crystal & system & theory & remark & result \\
\hline
a-Al₂O₃ with a surface OH coverage of 7.2 per nm² & tetrakis(dimethylamido)molybdenum adsorbed on a full inhibitor layer of bis(dimethylamino)dimethylsilane (bound by SiMe2(NMe2)2 + H* → SiC4H12N* + C2H7N; 1.8 per nm²), supercell area of 1.11 nm² & r²SCAN+rVV10 & one patch of a glass that a learned potential made; the slab has a lower form & shortest H···H distance between the molecule and an inhibitor 2.25 Å; h(Mo) of the precursor above the uppermost heavy atom of the unperturbed layer 3.2 Å; net Bader charge of the adsorbed molecule 0.01 e \\
clean ruthenium (0001) surface & bis(ethylcyclopentadienyl)ruthenium adsorbed on a full inhibitor layer of diethyl sulfide (bound by Et2S → C2H5S* + C2H5*; 2.5 per nm²), supercell area of 1.57 nm² & r²SCAN+rVV10 & - & shortest H···H distance between the molecule and an inhibitor 2.06 Å; h(Ru) of the precursor above the uppermost heavy atom of the unperturbed layer 3.0 Å; net Bader charge of the adsorbed molecule -0.01 e \\
clean copper (111) surface & tetrakis(dimethylamido)zirconium adsorbed on a full inhibitor layer of butanethiol (bound by BuSH → C4H9S* + ½ H2; 6.1 per nm²), less one molecule per cell,, supercell area of 1.48 nm² & r²SCAN+rVV10 & - & shortest H···H distance between the molecule and an inhibitor 2.02 Å; h(Zr) of the precursor above the uppermost heavy atom of the unperturbed layer 2.3 Å; net Bader charge of the adsorbed molecule 0.02 e \\
a-WO₃ with 4.1 OH/nm² (W native oxide model) & bis(ethylcyclopentadienyl)ruthenium adsorbed on a full inhibitor layer of (dimethylamino)trimethylsilane (bound by SiMe3(NMe2) + H* → SiC3H9* + C2H7N; 2.7 per nm²), less one molecule per cell,, supercell area of 1.46 nm² & r²SCAN+rVV10 & one patch of a glass that a learned potential made & shortest H···H distance between the molecule and an inhibitor 2.16 Å; h(Ru) of the precursor above the uppermost heavy atom of the unperturbed layer 1.6 Å; net Bader charge of the adsorbed molecule 0.02 e \\
amorphous Si₃N₄ surface with 4.3 NH₂ nm⁻² and 4.3 NH nm⁻² & (1-ethyl-1,4-cyclohexadiene)(ethylbenzene)ruthenium adsorbed on a full inhibitor layer of acetylacetone (enol) (bound by Hacac + NH2* → C5H7O2* + NH3; 3.4 per nm²), supercell area of 1.16 nm² & r²SCAN+rVV10 & crowded by its periodic images; one patch of a glass that a learned potential made; the slab has a lower form & shortest H···H distance between the molecule and an inhibitor 2.02 Å; h(Ru) of the precursor above the uppermost heavy atom of the unperturbed layer 2.4 Å; net Bader charge of the adsorbed molecule 0.01 e \\
a-SiO₂ with a surface OH coverage of 4.1 per nm² & bis(ethylcyclopentadienyl)ruthenium adsorbed on a full inhibitor layer of (diethylamino)trimethylsilane (bound by SiMe3(NEt2) + H* → SiC3H9* + C4H11N; 2.8 per nm²), supercell area of 1.45 nm² & r²SCAN+rVV10 & one patch of a glass that a learned potential made; the slab has a lower form & shortest H···H distance between the molecule and an inhibitor 2.16 Å; h(Ru) of the precursor above the uppermost heavy atom of the unperturbed layer 2.0 Å; net Bader charge of the adsorbed molecule 0.01 e \\
clean tungsten (110) surface & tetrakis(tert-butoxo)hafnium adsorbed on a full inhibitor layer of acetic acid (bound by AcOH → C2H3O2* + ½ H2; 7.4 per nm²), supercell area of 1.48 nm² & r²SCAN+rVV10 & - & shortest H···H distance between the molecule and an inhibitor 2.11 Å; h(Hf) of the precursor above the uppermost heavy atom of the unperturbed layer 4.4 Å; net Bader charge of the adsorbed molecule 0.01 e \\
Cu₂O(100) with a bridging OH density of 5.6 nm⁻², as a model of the native oxide on Cu & bis(ethylcyclopentadienyl)ruthenium adsorbed on a full inhibitor layer of butanethiol (bound by BuSH + OH* → C4H9S* + H2O; 5.6 per nm²), supercell area of 1.43 nm² & r²SCAN+rVV10 & crowded by its periodic images & shortest H···H distance between the molecule and an inhibitor 2.28 Å; h(Ru) of the precursor above the uppermost heavy atom of the unperturbed layer 3.9 Å; net Bader charge of the adsorbed molecule 0.01 e \\
clean molybdenum (110) surface & bis(ethylbenzene)molybdenum adsorbed on a full inhibitor layer of acetylacetone (enol) (bound by Hacac → C5H7O2* + ½ H2; 3.3 per nm²), supercell area of 1.54 nm² & r²SCAN+rVV10 & - & shortest H···H distance between the molecule and an inhibitor 2.30 Å; h(Mo) of the precursor above the uppermost heavy atom of the unperturbed layer 3.7 Å; net Bader charge of the adsorbed molecule 0.06 e \\
a-TiO₂ with a surface OH coverage of 4.1 per nm² & tetrakis(dimethylamido)hafnium adsorbed on a full inhibitor layer of butylphosphonic acid (bound by BuPO3H2 + OH* → PC4H10O3* + H2O; 3.4 per nm²), supercell area of 1.46 nm² & r²SCAN+rVV10 & one patch of a glass that a learned potential made & shortest H···H distance between the molecule and an inhibitor 2.10 Å; h(Hf) of the precursor above the uppermost heavy atom of the unperturbed layer 0.3 Å; net Bader charge of the adsorbed molecule 0.03 e \\
clean cobalt (0001) surface & tetrakis(dimethylamido)hafnium adsorbed on a full inhibitor layer of acetic acid (bound by AcOH → C2H3O2* + ½ H2; 6.8 per nm²), supercell area of 1.47 nm² & r²SCAN+rVV10 & - & shortest H···H distance between the molecule and an inhibitor 2.20 Å; h(Hf) of the precursor above the uppermost heavy atom of the unperturbed layer 4.3 Å; net Bader charge of the adsorbed molecule 0.01 e \\
a-HfO₂ with a surface OH coverage of 6.7 per nm² & (cyclopentadienyl)tris(dimethylamido)hafnium adsorbed on a full inhibitor layer of isopropanol (bound by iPrOH + OH* → C3H7O* + H2O; 5.0 per nm²), less one molecule per cell,, supercell area of 1.19 nm² & r²SCAN+rVV10 & one patch of a glass that a learned potential made & shortest H···H distance between the molecule and an inhibitor 2.09 Å; h(Hf) of the precursor above the uppermost heavy atom of the unperturbed layer 2.1 Å; net Bader charge of the adsorbed molecule 0.01 e \\
clean (100)-oriented TiN surface & bis(tert-butylimido)bis(dimethylamido)molybdenum adsorbed on a full inhibitor layer of aniline (bound by aniline → C6H6N* + ½ H2; 4.5 per nm²), supercell area of 1.78 nm² & r²SCAN+rVV10 & its electronic state is in doubt & shortest H···H distance between the molecule and an inhibitor 2.27 Å; h(Mo) of the precursor above the uppermost heavy atom of the unperturbed layer 4.3 Å; net Bader charge of the adsorbed molecule 0.01 e \\